When a Ga atom (neighbours O at 1.82, 1.87, 1.88 and 1.88 Å; nearest metal Ga at 2.87 Å; 2.18 Å from the defect) at an O vacancy holding two H (charge +1; as H2; the missing O was bonded to 2 Ga and 2 Zn; nearest metals Ga at 2.2 Å, Ga at 2.3 Å, Zn at 2.3 Å, Zn at 2.4 Å and Zn at 3.4 Å) in amorphous oxide of Ga and Zn in the atomic ratio 2:1 is calculated with HSE06 on r2SCAN geometries (remark: a learned potential made the glass; this form is never the stable one in HSE06), the spin-up minus spin-down s-electron count in the atomic PAW sphere is 0.001 electrons, the p-orbital spin population in the atom's PAW sphere is 0.003 electrons and the l = 2 spin population in the atom's PAW augmentation sphere is 0.003 electrons. We ran DFT (r2SCAN) on an O atom (neighbours Ga at 1.78 Å (which has 4 O), Ga at 1.82 Å (4 O); 2.51 Å from the defect) at an O vacancy with two H 3.8 and 4.0 Å away (charge +1; as unbonded H and H on metal; the missing O was bonded to 3 Ga; the metals nearest to the vacant site are Ga at 1.7 Å, Ga at 2.1 Å, Ga at 2.5 Å, Ga at 3.0 Å and Ga at 3.4 Å) in amorphous oxide of Ga and Zn in the atomic ratio 5:1 (remark: a learned potential made the glass; this form is never the stable one in HSE06) and found that its spin-up minus spin-down s-electron count in the atomic PAW sphere is 0.002 electrons and its p-orbital spin population in the atom's PAW sphere is 0.067 electrons. We ran LAK on r2SCAN geometries on an H atom (neighbours Zn at 1.69 Å (which has 3 O), Zn at 1.77 Å (3 O); nearest O at 2.63 and 2.79 Å) at an O vacancy holding one H (charge 0; as H on metal; the missing O was bonded to 1 Ga and 3 Zn; nearest metals Zn at 1.7 Å, Zn at 1.9 Å, Ga at 2.1 Å, Zn at 2.2 Å and In at 3.4 Å) in amorphous InGaZnO4 (remark: a learned potential made the glass; it may ionize in a larger cell; this form is never the stable one in HSE06) and found that its spin-up minus spin-down s-electron count in the atomic PAW sphere is 0.059 electrons. When an H atom (neighbours Ga at 1.65 Å (which has 3 O), In at 1.95 Å (5 O); nearest O at 2.58 and 2.62 Å) at an O vacancy with one H 3.0 Å away (charge 0; as H on metal; the missing O was bonded to 2 In, 1 Ga and 1 Zn; the metals nearest to the vacant site are In at 1.9 Å, In at 2.0 Å, In at 2.6 Å, In at 2.9 Å and In at 3.4 Å) in amorphous indium gallium zinc oxide with an atomic ratio of In:Ga:Zn = 2:3:1 is calculated with DFT (r2SCAN) (remark: a learned potential made the glass; the structure isn't a minimum in HSE06; this form is never the stable one in HSE06), the spin-up minus spin-down s-electron count in the atomic PAW sphere is 0.004 electrons. We ran LAK on r2SCAN geometries on an In atom (neighbours O at 2.13, 2.13, 2.13, 2.17, 2.34 and 2.51 Å; nearest metal Ga at 3.17 Å; 4.41 Å from the defect) at an O vacancy holding one H (charge 0; as H on metal; the missing O was bonded to 3 Ga; nearest metals Ga at 1.6 Å, Ga at 1.9 Å, Ga at 2.3 Å, In at 3.3 Å and In at 3.7 Å) in amorphous oxide of In and Ga in the atomic ratio 1:2 (remark: a learned potential made the glass; it may ionize in a larger cell; this form is never the stable one in HSE06) and found that its spin-up minus spin-down s-electron count in the atomic PAW sphere is 0.007 electrons, its p-orbital spin population in the atom's PAW sphere is 0.001 electrons and its l = 2 spin population in the atom's PAW augmentation sphere is 0.000 electrons. We ran DFT (r2SCAN) on an O atom (neighbours Ga at 1.89 Å (which has 3 O), Zn at 1.94 Å (4 O), Zn at 2.08 Å (4 O), Zn at 2.18 Å (4 O); 3.07 Å from the defect) at an O vacancy holding one H (charge 0; as H on metal; the missing O was bonded to 2 Ga and 1 Zn; nearest metals Ga at 1.8 Å, Ga at 1.8 Å, Zn at 1.9 Å, Zn at 3.3 Å and Zn at 3.4 Å) in amorphous oxide of Ga and Zn in the atomic ratio 1:5 (remark: a learned potential made the glass; it may ionize in a larger cell; this form is never the stable one in HSE06) and found that its spin-up minus spin-down s-electron count in the atomic PAW sphere is 0.007 electrons and its p-orbital spin population in the atom's PAW sphere is 0.051 electrons. When an H atom (neighbours Ga at 1.54 Å (which has 3 O), Ga at 1.93 Å (4 O); nearest O at 2.38 and 2.50 Å) at an O vacancy with one H 2.9 Å away (charge 0; as H on metal; the missing O was bonded to 3 Ga; the metals nearest to the vacant site are Ga at 1.4 Å, Ga at 1.8 Å, Ga at 2.6 Å, Ga at 3.4 Å and Ga at 3.5 Å) in amorphous Ga<sub>2</sub>O<sub>3</sub> is calculated with DFT (r2SCAN) (remark: a learned potential made the glass; this form is never the stable one in HSE06), the spin-up minus spin-down s-electron count in the atomic PAW sphere is 0.001 electrons.